First-principles data

1. gallium-doped silicon (8×10¹⁵ dopant atoms/cm³) subjected to +0.4% strain: VASP (PBEsol) (remark: the next with an even envelope) energy separation to the next level 27.0 meV
2. GaP with 1×10¹⁵ cm⁻³ Mg at +0.43% strain: VASP (r2SCAN) (remark: the next with an even envelope) energy separation to the next level 24.8 meV
3. GaP containing 2×10¹⁶ zinc atoms/cm³ at a strain of +0.6%: VASP (PBEsol) (remark: the next with an even envelope) energy separation to the next level 31.7 meV
4. InP:Ge ([Ge] = 1×10¹³ cm⁻³, ε = +0.45%): VASP (r2SCAN) (remark: the next with an even envelope) energy separation to the next level 21.6 meV